Calculated properties

At the r²SCAN level, Ca2PtZn7 (space group P-4m2, No. 115) shows a volume of 18.3 Å³ per atom.
At the r²SCAN+rVV10 level, Ca4Bi2S (space group I4/mmm, No. 139) shows a volume of 31.5 Å³ per atom.